Simulation summary

r²SCAN with spin–orbit coupling predicts that holes in clinopyroxene MgGeO3 (C2/c) has a maximum power factor divided by relaxation time at 300 K of 15 ×10¹⁰ W/(m K² s), a maximum power factor divided by relaxation time at 600 K of 33 ×10¹⁰ W/(m K² s) and a maximum power factor divided by relaxation time at 900 K of 38 ×10¹⁰ W/(m K² s).